Computed values

We ran GGA-PBE on GeO6SnZn2 (space group No. 146) and found that its formation energy per atom is -1.49 eV/atom.
When Cd3ZnN (space group Pm-3m) is calculated with SCAN, the formation energy per atom is 0.53 eV/atom.